Simulation summary

formula	symmetry	case	theory	remark	result
gaseous CH3	-	name: methyl radical	ωB97M-V//ωB97X-D3(BJ)	-	adiabatic ionization energy 9.74 eV; adiabatic electron affinity 0.05 eV
one extra H2O molecule (intact or dissociated into two OH groups) in low-density a-InGaZnO4 (5.24 g/cm³)	-	at a site beside a void where it rests at charge 0 as two hydroxyls, with O bonded to Zn at 2.04 Å, In at 2.15 Å, In at 2.61 Å, and O bonded to Zn at 1.90 Å, Zn at 2.00 Å	HSE06	a learned potential made the glass; not checked against measurements, and a related check on crystals missed; one site in one model	energy as two hydroxyls less that as the whole molecule -0.51 eV
Ir(cyclo[C(CHCH3)CHCHCHCH]) adsorbed on Ir(111)	-	-	rev-vdW-DF2	-	net Bader charge on the adsorbate 0.15 e; work function change on adsorption (one adsorbate per 1.03 nm²) -1.45 eV; highest harmonic wavenumber of the adsorbate 3158 cm-1
N on O's site in amorphous In-Ga-Zn oxide (In:Ga:Zn = 1:1:4)	-	at an O site originally bonded to Zn at 1.87 Å, Zn at 1.92 Å, Zn at 1.93 Å, In at 2.24 Å	DD-PBE0	a learned potential made the glass; not checked against measurements, and a related check on crystals missed; a single hole may be bound too weakly; one site in one model	effective correlation energy U -0.06 eV
Ga-Zn-O in the amorphous phase (Ga:Zn at. ratio 1:5)	-	Ga atom (neighbours O at 1.80, 1.84, 1.89 and 1.89 Å; nearest metal Zn at 2.65 Å; 3.98 Å from the defect) at an O vacancy holding one H (charge 0; as H on metal; the missing O was bonded to 4 Zn; nearest metals Zn at 1.8 Å, Zn at 1.8 Å, Zn at 2.2 Å, Zn at 2.7 Å and Zn at 3.3 Å)	r2SCAN	a learned potential made the glass; it may ionize in a larger cell; this form is never the stable one in HSE06	net s spin on the atom (in its PAW sphere) 0.005 electrons; net p spin on the atom (in its PAW sphere) 0.004 electrons; net d spin on the atom (in its PAW sphere) 0.000 electrons
Y-doped wurtzite AlN with Y on 33.3% of cation sites	-	σ = 0, single SQS configuration, Al32Y16N48	HSE06	the same calculation in r2SCAN+rVV10 missed its lab check	electromechanical coupling kt² 14.1 %
diffusion of the Al self-interstitial along the Σ9 (221)[1-10] symmetric tilt grain boundary in CsCl-type NiAl	-	-	PBEsol	not checked against measurements; the defect's lowest form includes an antisite, and might come apart	segregation energy from the same defect in bulk NiAl (negative if bound) -4.89 eV
bare (0001) face of ruthenium	-	reaction [C5H7O2]* + Ru(PhEt)(Et-chd) → [C5H7O2]Ru(PhEt)* + Et-chd (Ru(PhEt)(Et-chd) = (1-ethyl-1,4-cyclohexadiene)(ethylbenzene)ruthenium) at a full inhibitor layer of acetylacetone (enol) (bound by Hacac → C5H7O2* + ½ H2; 2.5 per nm²), less one molecule per cell,, lateral cell area: 1.57 nm²	rev-vdW-DF2//r²SCAN+rVV10	not checked against measurements; other bonds change too	reaction energy (from the separated reactants to the separated products) -0.67 eV
pristine TiN(100)	-	reaction Hf(OiPr)4 → Hf(OiPr)3* + OiPr* (Hf(OiPr)4 = tetraisopropoxohafnium), lateral cell area: 1.78 nm²	optB88-vdW//r²SCAN+rVV10	r2SCAN+rVV10 missed its lab check on barriers	activation barrier (from the adsorbed state) 1.89 eV; transition-state energy (relative to the separated reactants) -1.96 eV
aqueous conversion of [TiO(C4H6O6)(H2O)4]²⁺ (distorted octahedral, singlet, ligand bound by 1 carboxyl O, protonated at alcohol O ×2 and carboxyl O ×2) to [Ti(C4H5O6)(OH)(H2O)3]²⁺ (octahedral, singlet, ligand bound by 1 alcohol O and 1 carboxyl O, protonated at alcohol O and carboxyl O ×2)	-	balanced by liquid water; ligand, in any protonation state: L-tartrate	r²SCAN-D4/SMD//B3LYP-D4 with no outer waters	not checked against measurements	standard Gibbs energy change at 25 °C -22.2 kJ/mol
single In atom on suspended single-layer 1H-MoSe2 with one V_Se in the top face	-	adsorbed from below	r²SCAN+rVV10	this method missed its lab check	height above the sheet's mid-plane -3.84 Å
gaseous TiCpMe2	-	name: (cyclopentadienyl)dimethyltitanium	ωB97M-V without VV10//ωB97X-D3(BJ)	-	dipole moment 1.19 D
rocksalt-structured AlN with 8.33% of its cation sites taken by Ca and 8.33% by Si	-	σ = 0, single SQS configuration, Al40Ca4Si4N48	r²SCAN+rVV10	-	effective coordination number of N 5.7; mean bond length of N 2.031 Å
Al-doped HfO2/SiO2 on Si(001)	-	Hf atom (bonded to 7 O at 2.02 to 2.44 Å; 1.8 Å into the amorphous HfO2 from the SiO2/HfO2 interface nearest the channel's lower face) in a stack	r²SCAN ΔSCF on HSE06 geometries	atoms' shifts narrowly missed their lab check; one small model of the interface; a final state kept from drawing electrons into an empty level; the frozen core made Hf's shifts 21% too large in test molecules	core-level Hf 4f binding-energy shift (relative to the mean line inside the amorphous HfO2) 0.38 eV
surface reaction *HCl → *Cl + *H on the Rh(111) surface already carrying 7.0 chlorine atoms per nm²	-	simulation cell of 1.01 nm² in the surface plane	r²SCAN+rVV10//rev-vdW-DF2	the same calculation in rev-vdW-DF2 missed its lab check on clean surfaces' barriers; the slab's lower magnetic state isn't used; it binds differently on the clean surface; the clean surface's value is doubtful	energy of the transition state less that on the clean surface, both relative to the gas 0.57 eV
Nb_5 cluster on monolayer MoS2	-	unreacted on the surface	r²SCAN+rVV10	this method missed its lab check; rests on an intact structure that is metastable against reacting with the surface	energy of the heaped or upright form less the flat-lying form -1.07 eV
ligand-exchange intermediate for MoOCl3(g) + AlH3(g) → MoH(O)Cl2(g) + AlH2Cl(g)	-	doublet, with both the old and the new bonds	r²SCAN-D4//ωB97X-D3(BJ)	not checked against measurements	enthalpy at 298 K relative to the separated reactants -149.8 kJ/mol
NH2OH-induced Ti-O bond rupture in the Ti(OH)3-OTi(OH)3 cluster model of TiO2 in aqueous media with the reagent's O as the donor atom	-	explicit solvation by 3 extra waters, 1 molar etchant, direct channel, not via an adduct	ωB97M-V/SMD//B3LYP-D4	this method missed its lab check; the change with temperature is unreliable; rough, as its top isn't a saddle; a lower path may exist; the metal has fewer neighbors than in many solids, so may react far more easily than its film; the metal may hold too few waters; ωB97M-V's barriers on metals are below measured ones; forms with a further bridge, which can be much lower, were left out	Gibbs energy barrier at 80 °C (largest rise from the reactants or any minimum reached first, even off the path) 54.1 kJ/mol; log10 of the Eyring rate per bond in s⁻¹ (80 °C, 1 mol/L of etchant) 4.9
pseudomorphic Cu on Ta(110)	-	-	r²SCAN+rVV10	-	lower principal misfit strain (positive if stretched) (against its own fcc (111)) 6.8 %; higher principal misfit strain (positive if stretched) (against its own fcc (111)) 30.8 %; biaxial misfit strain (positive if stretched) (against bcc (110) at the same volume per atom) 16.6 %
diamond cubic Si	Fd-3m	Pt on Si's site, charge +1, 1 unpaired electron, no free-carrier scattering, 1e20 defects/cm³	HSE06 (partly with r²SCAN force constants) + T-matrix and Boltzmann transport	the same calculation in r2SCAN missed its lab check on dopants that give free carriers; leaves out scattering by the defect's spin or reorientation; rough, as its electronic state depends on the k-points	lattice thermal conductivity at 200 K 50.5 W/(m K); lattice thermal conductivity at 400 K 35.2 W/(m K); lattice thermal conductivity at 600 K 27.4 W/(m K)
the aqueous equilibrium [Ge(OH)6]²⁻ + C4H6O6 ⇌ [Ge(C4H3O6)(OH)3]²⁻ + 3 H2O	-	ligand, in any protonation state: L-tartrate	ωB97M-V/C-PCM//B3LYP-D4 with no outer waters	not checked against measurements, and ωB97M-V/SMD's mean absolute error on binding constants is 8.1 log units	log10 of the equilibrium constant at 25 °C 33.6
reaction Rh(C2H4)(Cp)* → Rh(C2H4)* + (Cp)* on Si-terminated MnP-type RhSi(011) (axes b < a < c)	-	-	harmonic transition-state theory on RPBE//rev-vdW-DF2	the barrier may be far too high, as the path may not begin at the reactant's lowest pose; DFT didn't follow the whole path	log10 of the forward rate constant in s⁻¹ (200 °C) 6.1; log10 of the forward rate constant in s⁻¹ (300 °C) 7.2; log10 of the forward rate constant in s⁻¹ (400 °C) 8.0; log10 of the backward rate constant in s⁻¹ (300 °C, per site at unit coverages) 6.4
reaction W(CO)5(N2)(g) + e⁻ → W(CO)5(g) + N2⁺(g) + 2e⁻	-	-	PBE0-D3(BJ)//ωB97X-D3(BJ)	not checked against measurements	thermochemical threshold energy at 0 K 16.81 eV
gas-phase dissociative electron attachment e⁻ + ZrCl3(dmp) → ZrCl2(dmp)⁻ + Cl	-	dmp: 3-dimethylaminopropyl	B2GP-PLYP-D3(BJ)//ωB97X-D3(BJ)	not checked against measurements	thermochemical threshold energy at 0 K 4.54 eV